Relaxed structures from a DFT study of an In vacancy near the interface of pseudomorphic In0.5Ga0.5As on InP(001)

They can include metastable forms and reference structures, such as a clean host or a free molecule. Learned potentials proposed many of the starting structures, and made any amorphous part.

A periodic cell (As56Ga24In71P40, charge -2, net moment 1 μB), relaxed in r2SCAN:
191
Lattice="11.8138 0 0 0 11.8138 0 0 0 35.5036" pbc="T T T"
As 4.37 1.573 0.764
As 10.277 1.573 0.764
As 1.528 4.34 0.764
As 7.435 4.34 0.764
As 4.369 7.479 0.764
As 10.276 7.48 0.763
As 1.529 10.247 0.764
As 7.435 10.247 0.763
In 5.902 0.003 2.206
In 11.809 0.003 2.206
Ga 2.949 2.956 2.24
Ga 8.855 2.956 2.24
In 5.902 5.91 2.206
In 11.809 5.91 2.206
Ga 2.949 8.863 2.24
Ga 8.855 8.863 2.24
As 1.597 1.463 3.69
As 7.504 1.463 3.69
As 4.3 4.45 3.69
As 10.207 4.45 3.69
As 1.597 7.37 3.691
As 7.504 7.37 3.69
As 4.3 10.357 3.691
As 10.207 10.357 3.69
Ga 2.948 0.003 5.175
Ga 8.855 0.003 5.175
In 5.902 2.956 5.15
In 11.808 2.956 5.15
Ga 2.948 5.91 5.175
Ga 8.855 5.91 5.175
In 5.902 8.863 5.151
In 11.808 8.863 5.151
As 4.313 1.478 6.627
As 10.22 1.478 6.627
As 1.582 4.435 6.627
As 7.489 4.435 6.627
As 4.314 7.386 6.627
As 10.219 7.386 6.627
As 1.582 10.341 6.627
As 7.491 10.341 6.627
In 5.902 0.002 8.116
In 11.807 0.002 8.117
Ga 2.948 2.957 8.094
Ga 8.855 2.957 8.094
In 5.902 5.911 8.117
In 11.808 5.911 8.116
Ga 2.948 8.864 8.094
Ga 8.855 8.864 8.097
As 1.59 1.491 9.564
As 7.498 1.49 9.564
As 4.306 4.422 9.564
As 10.211 4.423 9.564
As 1.59 7.398 9.564
As 7.496 7.398 9.567
As 4.305 10.329 9.564
As 10.213 10.328 9.567
Ga 2.947 0.003 11.034
Ga 8.854 0.003 11.036
Ga 2.948 5.911 11.034
Ga 8.855 5.91 11.037
In 5.903 2.956 11.059
In 11.807 2.957 11.059
In 5.898 8.863 11.064
In 11.811 8.864 11.065
As 4.312 1.46 12.502
As 10.222 1.46 12.502
As 1.583 4.453 12.502
As 7.488 4.453 12.502
As 4.307 7.365 12.507
As 10.222 7.365 12.504
As 1.589 10.361 12.507
As 7.488 10.361 12.504
In 5.897 0.002 14.028
In 11.808 0 14.026
Ga 2.948 2.956 13.954
Ga 8.855 2.956 13.955
In -0.001 5.91 14.029
In 5.901 5.912 14.026
Ga 2.948 8.863 13.97
Ga 8.855 8.863 13.958
As 1.602 1.515 15.444
As 7.502 1.514 15.439
As 4.294 4.397 15.444
As 10.209 4.398 15.439
As 7.502 7.418 15.431
As 10.208 10.308 15.431
As 1.582 7.434 15.457
As 4.315 10.292 15.457
Ga 2.953 5.929 16.888
Ga 8.904 5.957 16.903
Ga 2.944 11.797 16.887
Ga 8.805 11.768 16.904
In 11.797 2.947 16.964
In 5.914 2.965 16.963
In 11.735 8.823 17.006
In 5.976 8.904 17.006
As 10.271 1.346 18.349
As 7.441 4.564 18.349
As 4.398 1.341 18.358
As 1.5 4.57 18.358
As 4.399 7.278 18.354
As 1.5 10.447 18.354
As 10.057 7.455 18.456
As 7.656 10.268 18.457
In 2.95 2.956 19.905
In 8.857 2.955 19.878
In 11.702 6.011 19.936
In 2.95 8.862 19.878
In 6.012 11.714 19.934
In 5.994 5.997 20.043
In 11.72 11.728 20.044
P 7.559 7.583 21.221
P 10.155 10.142 21.222
P 1.456 1.488 21.375
P 7.395 1.484 21.393
P 4.444 4.423 21.375
P 10.319 4.426 21.394
P 1.444 7.431 21.391
P 4.456 10.293 21.39
In 2.942 5.919 22.821
In 8.771 5.992 22.764
In 5.993 8.771 22.799
In 11.721 8.954 22.8
In 8.943 11.733 22.764
In 2.959 11.805 22.821
In 5.911 2.95 22.864
In 11.804 2.961 22.864
P 4.424 1.467 24.331
P 10.322 1.464 24.321
P 1.477 4.444 24.332
P 7.392 4.447 24.32
P 4.43 7.385 24.317
P 10.326 7.381 24.306
P 1.471 10.34 24.318
P 7.388 10.343 24.306
In 0.003 0.007 25.781
In 2.95 2.955 25.791
In 8.857 2.955 25.779
In 5.898 5.904 25.781
In 11.795 5.926 25.778
In 2.951 8.862 25.776
In 8.857 8.862 25.767
In 5.919 11.799 25.778
P 1.473 1.48 27.287
P 7.38 1.477 27.279
P 4.428 4.431 27.287
P 10.335 4.434 27.279
P 1.472 7.386 27.279
P 7.378 7.385 27.275
P 4.429 10.338 27.279
P 10.336 10.339 27.275
In 2.954 0 28.747
In 8.86 0 28.742
In 5.906 2.952 28.746
In 11.809 2.959 28.746
In 2.947 5.911 28.747
In 8.854 5.911 28.742
In 5.905 8.86 28.741
In 11.81 8.865 28.741
P 4.422 1.486 30.242
P 10.328 1.487 30.239
P 1.478 4.426 30.242
P 7.386 4.425 30.239
P 4.421 7.394 30.239
P 10.328 7.395 30.237
P 1.479 10.331 30.239
P 7.387 10.33 30.237
In 5.905 0 31.689
In 11.811 0.003 31.689
In 2.95 2.956 31.73
In 8.857 2.956 31.729
In 5.903 5.909 31.689
In 11.808 5.911 31.689
In 2.95 8.863 31.729
In 8.857 8.863 31.728
P 1.467 1.456 33.201
P 7.374 1.455 33.2
P 4.433 4.456 33.201
P 10.339 4.456 33.2
P 1.466 7.363 33.2
P 7.374 7.362 33.2
P 4.433 10.362 33.2
P 10.34 10.363 33.2
In 2.95 0.002 34.704
In 8.857 0.002 34.704
In 5.903 2.955 34.652
In 11.81 2.956 34.652
In 2.949 5.909 34.704
In 8.856 5.909 34.704
In 5.903 8.862 34.652
In 11.81 8.863 34.652

A periodic cell (As56Ga24In71P40, charge -1), relaxed in r2SCAN:
191
Lattice="11.8138 0 0 0 11.8138 0 0 0 35.5036" pbc="T T T"
As 4.369 1.574 0.76
As 10.279 1.575 0.76
As 1.529 4.34 0.76
As 7.437 4.345 0.759
As 4.371 7.481 0.76
As 10.276 7.482 0.76
As 1.53 10.25 0.761
As 7.435 10.248 0.759
In 5.903 0.001 2.203
In 11.811 0.003 2.204
Ga 2.95 2.954 2.238
Ga 8.858 2.956 2.236
In 5.904 5.91 2.204
In 11.809 5.909 2.201
Ga 2.952 8.861 2.238
Ga 8.856 8.862 2.238
As 1.605 1.455 3.692
As 7.512 1.455 3.687
As 4.307 4.441 3.689
As 10.215 4.442 3.69
As 1.605 7.361 3.688
As 7.512 7.363 3.692
As 4.31 10.348 3.692
As 10.213 10.349 3.689
In 5.91 2.944 5.146
In 0.003 8.852 5.145
In 0.004 2.947 5.15
Ga 2.956 5.897 5.172
Ga 8.865 5.899 5.173
In 5.911 8.853 5.154
Ga 2.958 11.804 5.174
Ga 8.864 11.807 5.173
As 4.331 1.46 6.629
As 10.235 1.462 6.63
As 1.6 4.415 6.633
As 7.504 4.415 6.626
As 4.325 7.367 6.63
As 10.238 7.367 6.629
As 1.597 10.32 6.627
As 7.509 10.324 6.633
Ga 2.968 2.933 8.096
Ga 8.87 2.938 8.092
In 0.014 5.892 8.118
In 5.914 5.884 8.112
Ga 2.959 8.84 8.095
Ga 8.877 8.842 8.095
In 0.011 11.794 8.112
In 5.918 11.796 8.118
As 1.617 1.455 9.568
As 7.52 1.466 9.571
As 4.33 4.391 9.576
As 10.232 4.399 9.567
As 1.615 7.368 9.579
As 7.513 7.372 9.559
As 4.323 10.299 9.567
As 10.249 10.294 9.576
In 0.023 2.928 11.045
Ga 2.977 5.879 11.044
Ga 8.874 5.892 11.022
Ga 2.972 11.779 11.039
Ga 8.883 11.784 11.02
In 5.923 2.922 11.071
In 0.03 8.83 11.085
In 5.909 8.819 11.056
As 4.34 1.408 12.519
As 10.264 1.411 12.493
As 1.61 4.413 12.504
As 7.507 4.444 12.502
As 4.347 7.32 12.533
As 10.223 7.343 12.513
As 1.66 10.295 12.542
As 7.503 10.329 12.485
Ga 2.97 2.908 13.949
Ga 8.907 2.951 13.888
Ga 8.815 8.822 13.945
In 0.013 5.876 14.002
Ga 3.036 8.809 14.038
In 5.9 11.72 14.031
In 0.058 11.769 14.007
In 5.945 5.894 14.074
As 7.493 1.525 15.372
As 4.326 4.331 15.44
As 10.243 4.338 15.415
As 1.582 7.388 15.445
As 10.254 10.214 15.429
As 1.654 1.445 15.458
As 7.527 7.413 15.507
As 4.442 10.194 15.584
Ga 9.184 0.252 16.544
Ga 2.9 5.816 16.828
In 0.019 2.893 16.936
Ga 9.002 5.928 16.877
Ga 3.021 11.743 16.901
In 5.919 2.916 17.004
In 11.775 8.728 17.068
In 6.053 8.783 17.291
As 7.446 4.578 18.311
As 4.23 7.213 18.317
As 1.511 10.426 18.343
As 4.519 1.195 18.407
As 10.252 1.338 18.395
As 1.569 4.427 18.356
As 10.094 7.371 18.484
As 7.686 9.477 19.367
In 11.77 5.921 19.823
In 3.029 2.845 19.886
In 8.759 2.96 19.889
In 5.832 5.931 19.905
In 2.879 8.822 19.914
In 11.748 11.682 20.039
In 6.011 11.47 20.057
P 7.234 7.751 21.066
P 10.287 4.449 21.32
P 10.179 10.167 21.282
P 7.347 1.44 21.38
P 1.391 1.533 21.36
P 4.425 4.402 21.384
P 1.387 7.379 21.392
P 4.239 10.338 21.471
In 8.848 6.158 22.593
In 2.91 5.917 22.81
In 11.759 8.971 22.822
In 8.934 11.777 22.777
In 2.838 0.086 22.889
In 5.924 2.963 22.857
In 11.745 3.012 22.854
In 5.806 8.916 22.86
P 7.405 4.59 24.18
P 4.402 1.521 24.331
P 10.295 1.509 24.323
P 1.441 4.461 24.323
P 4.386 7.383 24.321
P 10.291 7.445 24.282
P 7.352 10.383 24.294
P 1.43 10.377 24.371
In 8.827 3.061 25.713
In 5.889 0.031 25.78
In 11.763 0.045 25.813
In 2.923 2.991 25.801
In 5.899 5.927 25.761
In 11.757 5.951 25.757
In 2.932 8.894 25.794
In 8.806 8.898 25.769
P 7.365 1.554 27.227
P 1.45 1.509 27.287
P 4.416 4.47 27.267
P 10.306 4.473 27.264
P 1.434 7.413 27.259
P 7.353 7.407 27.27
P 4.417 10.369 27.277
P 10.287 10.366 27.276
In 2.933 0.026 28.749
In 8.823 0.059 28.723
In 5.885 2.984 28.737
In 11.783 2.992 28.741
In 2.925 5.943 28.733
In 8.834 5.941 28.747
In 5.887 8.887 28.746
In 11.78 8.894 28.738
P 4.41 1.511 30.229
P 10.308 1.515 30.227
P 7.369 4.447 30.232
P 1.464 4.452 30.226
P 4.402 7.416 30.229
P 10.312 7.418 30.233
P 1.46 10.351 30.229
P 7.371 10.368 30.221
In 5.888 0.023 31.688
In 11.792 0.024 31.681
In 2.935 2.978 31.722
In 8.84 2.978 31.728
In 5.885 5.929 31.685
In 11.796 5.932 31.687
In 2.932 8.882 31.727
In 8.842 8.894 31.72
P 1.458 1.47 33.189
P 7.365 1.47 33.196
P 4.423 4.469 33.194
P 10.332 4.471 33.194
P 1.458 7.376 33.197
P 7.364 7.382 33.187
P 4.422 10.376 33.193
P 10.332 10.379 33.194
In 11.803 2.967 34.647
In 5.894 8.874 34.647
In 11.801 8.876 34.65
In 2.939 0.014 34.699
In 8.848 0.014 34.702
In 5.894 2.968 34.65
In 2.942 5.919 34.702
In 8.847 5.924 34.696

A periodic cell (As56Ga24In71P40, net moment 1 μB), relaxed in r2SCAN:
191
Lattice="11.8138 0 0 0 11.8138 0 0 0 35.5036" pbc="T T T"
As 4.368 1.575 0.761
As 10.277 1.577 0.761
As 1.527 4.342 0.761
As 7.436 4.345 0.759
As 4.37 7.483 0.761
As 10.275 7.483 0.761
As 7.434 10.249 0.76
As 1.529 10.251 0.762
In 5.902 0.004 2.201
In 11.811 0.006 2.202
Ga 2.949 2.957 2.237
Ga 8.857 2.96 2.236
In 5.903 5.912 2.202
In 11.808 5.911 2.2
Ga 2.951 8.865 2.238
Ga 8.855 8.865 2.237
As 1.602 1.46 3.691
As 7.509 1.46 3.686
As 4.304 4.448 3.688
As 10.212 4.449 3.69
As 1.601 7.366 3.687
As 7.508 7.368 3.69
As 4.307 10.354 3.692
As 10.21 10.356 3.688
In 0.001 2.954 5.144
In 5.907 2.951 5.139
In -0.001 8.86 5.139
In 5.909 8.859 5.148
Ga 8.861 0.001 5.168
Ga 2.953 5.905 5.168
Ga 8.861 5.907 5.169
Ga 2.955 11.812 5.17
As 4.325 1.472 6.628
As 10.23 1.473 6.628
As 1.594 4.424 6.631
As 7.498 4.424 6.623
As 4.32 7.377 6.628
As 10.23 7.382 6.627
As 1.592 10.33 6.624
As 7.504 10.334 6.63
Ga 2.962 2.945 8.09
Ga 8.864 2.95 8.083
In 0.006 5.905 8.105
In 5.907 5.893 8.103
Ga 2.954 8.852 8.086
Ga 8.872 8.858 8.091
In 0.007 11.806 8.103
In 5.912 11.806 8.108
As 1.61 1.467 9.566
As 7.513 1.477 9.565
As 4.321 4.406 9.575
As 10.223 4.416 9.56
As 1.606 7.381 9.572
As 7.502 7.386 9.553
As 4.314 10.315 9.563
As 10.244 10.315 9.576
In 0.015 2.947 11.029
Ga 2.962 5.894 11.032
Ga 8.864 5.909 11.005
In 5.897 8.833 11.043
Ga 2.966 11.796 11.031
Ga 8.878 11.806 11.014
In 5.913 2.929 11.056
In 0.029 8.85 11.072
As 4.333 1.422 12.52
As 10.253 1.445 12.494
As 1.599 4.426 12.502
As 7.493 4.46 12.486
As 4.322 7.345 12.527
As 10.221 7.358 12.497
As 1.653 10.315 12.544
As 7.494 10.344 12.473
Ga 2.958 2.92 13.94
Ga 8.894 2.989 13.88
Ga 8.813 8.836 13.911
In 0.003 5.895 13.986
In 5.905 5.891 14.036
Ga 3.026 8.833 14.04
In 5.892 11.728 14.019
In 0.053 11.803 13.989
As 7.48 1.551 15.352
As 4.298 4.348 15.442
As 10.235 4.373 15.427
As 1.56 7.405 15.449
As 10.228 10.252 15.403
As 1.651 1.462 15.464
As 7.502 7.415 15.451
As 4.453 10.2 15.596
Ga 9.168 0.29 16.523
Ga 2.876 5.834 16.831
Ga 8.916 5.937 16.847
In 0.007 2.908 16.933
Ga 3.028 11.754 16.894
In 5.906 2.929 16.98
In 11.774 8.819 17.024
In 6.066 8.726 17.267
As 7.432 4.571 18.313
As 4.233 7.197 18.326
As 4.525 1.207 18.402
As 10.259 1.333 18.386
As 1.508 4.481 18.367
As 10.079 7.411 18.427
As 1.525 10.444 18.352
As 7.751 9.281 19.398
In 2.995 2.858 19.883
In 8.781 2.961 19.869
In 5.809 5.888 19.918
In 11.735 5.968 19.915
In 2.892 8.82 19.898
In 6.071 11.506 20.05
In 11.746 11.678 20.044
P 7.244 7.646 21.115
P 10.287 4.429 21.34
P 10.188 10.15 21.282
P 7.394 1.438 21.38
P 1.404 1.509 21.359
P 4.41 4.37 21.393
P 1.411 7.401 21.409
P 4.311 10.309 21.43
In 8.853 6.094 22.667
In 2.916 5.9 22.83
In 11.763 8.965 22.845
In 8.957 11.755 22.797
In 2.884 0.061 22.868
In 5.922 2.933 22.863
In 11.768 2.987 22.867
In 5.835 8.89 22.879
P 7.396 4.549 24.203
P 4.413 1.495 24.334
P 10.31 1.494 24.328
P 1.447 4.448 24.331
P 4.396 7.369 24.324
P 10.304 7.43 24.296
P 7.368 10.368 24.299
P 1.46 10.37 24.356
In 8.837 3.032 25.738
In 5.9 0.011 25.796
In 11.789 0.033 25.817
In 2.933 2.974 25.809
In 5.901 5.912 25.781
In 11.768 5.937 25.779
In 2.941 8.88 25.804
In 8.818 8.884 25.789
P 7.371 1.533 27.238
P 1.462 1.498 27.291
P 4.42 4.453 27.272
P 10.312 4.458 27.27
P 1.445 7.402 27.264
P 7.36 7.394 27.274
P 4.423 10.355 27.281
P 10.306 10.356 27.273
In 8.837 0.042 28.734
In 5.892 2.971 28.749
In 2.932 5.931 28.745
In 11.789 8.883 28.748
In 2.942 0.014 28.76
In 11.791 2.979 28.751
In 8.84 5.928 28.758
In 5.893 8.875 28.757
P 4.415 1.501 30.234
P 10.314 1.505 30.231
P 1.468 4.443 30.23
P 7.373 4.438 30.235
P 4.406 7.407 30.233
P 10.317 7.41 30.235
P 1.466 10.342 30.233
P 7.378 10.357 30.223
In 5.896 0.015 31.693
In 11.798 0.017 31.689
In 2.94 2.97 31.729
In 8.845 2.97 31.735
In 5.89 5.921 31.692
In 11.801 5.925 31.693
In 2.937 8.874 31.734
In 8.847 8.885 31.727
P 1.46 1.466 33.192
P 7.368 1.465 33.198
P 4.425 4.465 33.197
P 10.333 4.467 33.195
P 1.46 7.372 33.199
P 7.367 7.377 33.189
P 4.426 10.372 33.194
P 10.334 10.375 33.196
In 11.805 2.965 34.65
In 5.897 8.871 34.65
In 2.943 0.011 34.702
In 8.851 0.011 34.706
In 5.897 2.964 34.653
In 2.944 5.917 34.706
In 8.849 5.921 34.7
In 11.804 8.873 34.653

A periodic cell (As56Ga24In71P40, net moment 1 μB), relaxed in r2SCAN:
191
Lattice="11.8138 0 0 0 11.8138 0 0 0 35.5036" pbc="T T T"
As 4.378 1.575 0.761
As 10.285 1.575 0.761
As 1.537 4.341 0.761
As 7.444 4.341 0.761
As 4.378 7.482 0.761
As 10.285 7.482 0.761
As 1.537 10.248 0.761
As 7.444 10.248 0.761
In 0.002 0.003 2.2
In 5.909 0.003 2.199
Ga 2.956 2.957 2.235
Ga 8.863 2.956 2.236
In 0.002 5.91 2.199
In 5.909 5.91 2.199
Ga 2.956 8.863 2.236
Ga 8.863 8.863 2.236
As 1.605 1.461 3.684
As 7.511 1.46 3.685
As 4.307 4.45 3.684
As 10.214 4.451 3.685
As 1.604 7.368 3.685
As 7.511 7.368 3.684
As 4.307 10.357 3.685
As 10.214 10.357 3.685
In 0.001 2.953 5.136
In 5.907 2.954 5.136
In -0.001 8.86 5.137
In 5.908 8.861 5.136
Ga 2.954 0.001 5.165
Ga 8.861 0 5.166
Ga 2.954 5.907 5.165
Ga 8.861 5.908 5.165
As 4.319 1.478 6.619
As 10.226 1.478 6.619
As 1.588 4.429 6.619
As 7.495 4.429 6.618
As 4.319 7.385 6.618
As 10.223 7.386 6.621
As 1.588 10.335 6.619
As 7.497 10.333 6.621
Ga 2.952 2.951 8.079
Ga 8.86 2.952 8.078
In 5.907 5.906 8.095
In 11.812 5.905 8.095
Ga 2.953 8.859 8.079
Ga 8.858 8.858 8.088
In 5.906 11.811 8.095
In 11.811 11.81 8.096
As 1.594 1.481 9.554
As 7.503 1.48 9.552
As 4.31 4.422 9.553
As 10.215 4.421 9.553
As 1.594 7.389 9.552
As 7.498 7.385 9.561
As 4.31 10.327 9.553
As 10.218 10.328 9.559
Ga 8.858 -0.001 11.02
In 5.906 2.949 11.028
In 11.81 2.949 11.032
Ga 2.949 5.904 11.014
Ga 8.858 5.898 11.022
In 0.002 8.856 11.037
In 5.897 8.855 11.039
Ga 2.951 11.809 11.016
As 4.315 1.461 12.486
As 10.227 1.459 12.494
As 1.586 4.44 12.488
As 7.49 4.432 12.495
As 4.303 7.364 12.496
As 10.223 7.364 12.488
As 7.49 10.348 12.486
As 1.59 10.351 12.495
Ga 2.949 2.948 13.937
Ga 8.858 2.942 13.95
Ga 8.857 8.858 13.937
In 5.897 5.899 13.989
In 11.809 5.9 13.994
Ga 2.941 8.854 13.956
In 0.002 11.81 14
In 5.899 11.807 13.992
As 1.604 1.505 15.432
As 7.501 1.483 15.435
As 4.294 4.395 15.426
As 10.213 4.399 15.43
As 1.565 7.418 15.445
As 7.498 7.404 15.402
As 4.309 10.302 15.435
As 10.214 10.304 15.415
In 5.911 2.95 16.929
In 11.798 2.939 16.943
Ga 2.94 5.915 16.866
Ga 8.903 5.968 16.883
Ga 8.83 11.748 16.906
Ga 2.941 11.792 16.882
In 11.726 8.819 16.998
In 5.974 8.896 16.954
As 4.399 1.344 18.341
As 10.276 1.347 18.342
As 7.46 4.534 18.31
As 1.495 4.561 18.341
As 4.375 7.301 18.31
As 1.495 10.438 18.345
As 7.615 10.262 18.443
As 10.039 7.456 18.461
In 2.936 2.943 19.907
In 8.861 2.947 19.88
In 5.908 5.904 19.912
In 11.724 6.019 19.934
In 2.944 8.866 19.878
In 6.01 11.743 19.947
In 11.712 11.716 20.036
P 10.139 10.131 21.209
P 1.448 1.476 21.366
P 7.406 1.488 21.394
P 4.43 4.411 21.377
P 10.357 4.41 21.368
P 1.446 7.441 21.386
P 7.347 7.352 21.424
P 4.44 10.326 21.371
In 2.952 0.013 22.841
In 2.941 5.931 22.831
In 11.733 8.976 22.803
In 8.972 11.747 22.771
In 0.017 2.955 22.88
In 5.92 2.95 22.873
In 8.91 5.915 22.851
In 5.932 8.906 22.879
P 4.431 1.48 24.331
P 10.337 1.474 24.322
P 7.395 4.449 24.324
P 1.491 4.451 24.331
P 4.439 7.389 24.315
P 10.362 7.409 24.324
P 1.476 10.35 24.318
P 7.42 10.379 24.324
In 0.012 0.016 25.801
In 5.925 0.009 25.805
In 2.961 2.965 25.812
In 8.875 2.958 25.8
In 0.008 5.93 25.806
In 5.914 5.919 25.804
In 2.956 8.878 25.793
In 8.864 8.867 25.798
P 1.483 1.489 27.288
P 7.391 1.491 27.285
P 4.441 4.443 27.285
P 10.347 4.444 27.279
P 1.491 7.396 27.283
P 7.388 7.393 27.284
P 4.439 10.348 27.277
P 10.347 10.348 27.277
In 2.963 0.009 28.761
In 8.871 0.008 28.759
In 0.005 2.967 28.76
In 5.916 2.965 28.763
In 2.962 5.919 28.765
In 8.867 5.916 28.76
In 0.007 8.874 28.756
In 5.911 8.871 28.758
P 4.432 1.494 30.24
P 10.338 1.495 30.239
P 1.489 4.433 30.24
P 7.397 4.433 30.242
P 4.433 7.403 30.242
P 10.34 7.402 30.236
P 1.49 10.339 30.24
P 7.396 10.339 30.237
In 0.006 0.009 31.697
In 5.914 0.008 31.697
In 2.959 2.962 31.738
In 8.866 2.961 31.739
In 0.005 5.917 31.697
In 5.913 5.916 31.699
In 2.959 8.869 31.739
In 8.867 8.869 31.735
P 1.476 1.461 33.199
P 7.383 1.46 33.2
P 4.442 4.461 33.199
P 10.349 4.462 33.199
P 1.476 7.368 33.2
P 7.385 7.369 33.199
P 4.442 10.369 33.199
P 10.349 10.368 33.198
In 2.958 0.006 34.706
In 8.865 0.005 34.706
In 0.004 2.959 34.653
In 5.911 2.959 34.653
In 2.957 5.913 34.706
In 8.865 5.913 34.706
In 0.004 8.867 34.653
In 5.911 8.866 34.653

A periodic cell (As56Ga24In71P40, net moment 1 μB), relaxed in r2SCAN:
191
Lattice="11.8138 0 0 0 11.8138 0 0 0 35.5036" pbc="T T T"
As 4.372 1.569 0.761
As 10.278 1.569 0.76
As 1.53 4.336 0.761
As 7.437 4.336 0.761
As 4.372 7.476 0.76
As 10.278 7.476 0.76
As 1.53 10.243 0.761
As 7.437 10.242 0.76
In 5.906 0 2.199
In 11.812 0 2.2
Ga 2.952 2.953 2.235
Ga 8.859 2.953 2.236
In 5.905 5.907 2.2
In 11.812 5.907 2.199
Ga 2.952 8.86 2.236
Ga 8.859 8.86 2.235
As 1.601 1.459 3.688
As 7.508 1.459 3.688
As 4.304 4.448 3.687
As 10.211 4.449 3.688
As 1.6 7.366 3.689
As 7.508 7.367 3.688
As 4.305 10.355 3.688
As 10.211 10.355 3.687
In 0 2.955 5.14
In 5.906 2.954 5.139
In 5.908 8.862 5.141
In 11.812 8.861 5.141
Ga 2.953 0.001 5.168
Ga 8.86 0 5.168
Ga 2.953 5.907 5.168
Ga 8.86 5.908 5.168
As 4.319 1.479 6.626
As 10.226 1.479 6.625
As 1.589 4.43 6.627
As 7.495 4.43 6.625
As 4.319 7.386 6.625
As 10.224 7.388 6.628
As 1.588 10.337 6.625
As 7.498 10.336 6.629
In -0.001 0 8.103
In 5.907 0.001 8.103
Ga 2.954 2.954 8.088
Ga 8.861 2.954 8.085
In 0 5.909 8.102
In 5.908 5.91 8.103
Ga 2.954 8.861 8.085
Ga 8.861 8.861 8.094
As 1.597 1.484 9.566
As 7.505 1.485 9.563
As 4.312 4.425 9.565
As 10.216 4.425 9.562
As 1.597 7.393 9.563
As 7.5 7.391 9.571
As 4.312 10.33 9.562
As 10.222 10.333 9.571
Ga 8.859 0.003 11.031
In 5.91 2.954 11.042
In 11.811 2.955 11.041
Ga 2.952 5.91 11.027
Ga 8.862 5.906 11.03
In 0.007 8.861 11.05
In 5.902 8.862 11.05
Ga 2.956 11.812 11.027
As 4.322 1.462 12.501
As 10.227 1.469 12.507
As 1.586 4.447 12.5
As 7.494 4.443 12.507
As 4.31 7.37 12.51
As 10.227 7.371 12.499
As 1.601 10.354 12.512
As 7.495 10.353 12.501
Ga 2.953 2.954 13.943
In 0.004 0.002 14.006
Ga 8.859 2.955 13.963
In 5.902 5.907 14.008
In 11.812 5.911 14.009
Ga 2.956 8.86 13.975
Ga 8.862 8.862 13.951
In 5.909 11.812 14.011
As 1.61 1.509 15.434
As 7.507 1.497 15.449
As 4.297 4.4 15.436
As 10.213 4.416 15.448
As 7.506 7.412 15.426
As 10.215 10.314 15.425
As 1.579 7.423 15.459
As 4.334 10.299 15.463
In 5.911 2.96 16.946
In 11.81 2.95 16.941
Ga 2.955 5.923 16.887
Ga 8.868 5.948 16.914
Ga 2.954 11.8 16.884
Ga 8.846 11.775 16.915
In 11.748 8.849 16.996
In 5.978 8.873 17.006
As 4.398 1.35 18.347
As 10.291 1.367 18.344
As 1.508 4.557 18.347
As 1.513 10.45 18.348
As 7.426 4.549 18.35
As 4.397 7.271 18.354
As 10.113 7.417 18.45
As 7.627 10.299 18.461
In 2.953 2.954 19.911
In 8.858 2.954 19.888
In 2.951 8.859 19.886
In 11.734 5.973 19.961
In 5.984 11.739 19.956
In 11.751 11.758 20.036
In 5.976 5.975 20.057
P 7.56 7.565 21.182
P 10.179 10.182 21.2
P 1.468 1.493 21.38
P 7.386 1.493 21.389
P 4.435 4.413 21.379
P 10.322 4.415 21.393
P 1.454 7.421 21.386
P 4.451 10.293 21.385
In 2.945 5.912 22.844
In 8.773 5.983 22.764
In 5.999 8.775 22.79
In 11.716 8.917 22.797
In 8.913 11.74 22.77
In 2.957 11.799 22.84
In 5.902 2.949 22.883
In 11.806 2.953 22.882
P 4.421 1.46 24.331
P 10.321 1.451 24.308
P 1.475 4.439 24.332
P 7.391 4.447 24.311
P 4.442 7.384 24.301
P 10.315 7.376 24.295
P 1.453 10.332 24.296
P 7.389 10.332 24.294
In 2.948 2.949 25.807
In 8.854 2.949 25.78
In 5.899 5.902 25.792
In 11.792 5.92 25.785
In 2.947 8.855 25.77
In 8.855 8.858 25.78
In 5.917 11.791 25.785
In 11.81 11.809 25.791
P 1.467 1.47 27.278
P 7.379 1.47 27.267
P 4.428 4.428 27.279
P 10.331 4.427 27.267
P 1.472 7.383 27.265
P 7.377 7.382 27.271
P 4.422 10.331 27.265
P 10.333 10.332 27.272
In 5.905 2.946 28.749
In 8.852 5.903 28.748
In 5.899 8.855 28.745
In 11.811 8.859 28.747
In 8.858 11.81 28.749
In 11.805 2.953 28.75
In 2.945 5.907 28.751
In 2.951 11.807 28.751
P 4.421 1.48 30.233
P 10.326 1.482 30.233
P 1.476 4.42 30.233
P 7.385 4.418 30.233
P 4.418 7.389 30.233
P 10.327 7.388 30.229
P 1.478 10.325 30.234
P 7.382 10.326 30.229
In 2.949 2.951 31.73
In 8.856 2.951 31.732
In 5.902 5.904 31.689
In 11.808 5.906 31.691
In 2.949 8.858 31.732
In 8.856 8.857 31.726
In 5.904 11.81 31.691
In 11.81 11.812 31.69
P 1.467 1.452 33.196
P 7.373 1.451 33.196
P 4.432 4.451 33.195
P 10.339 4.452 33.196
P 1.466 7.358 33.196
P 7.374 7.358 33.194
P 4.433 10.358 33.196
P 10.339 10.358 33.193
In 5.904 2.952 34.65
In 11.811 2.953 34.65
In 5.905 8.859 34.649
In 11.81 8.86 34.649
In 2.951 -0.001 34.702
In 2.95 5.906 34.702
In 8.857 5.906 34.702
In 8.858 11.812 34.701
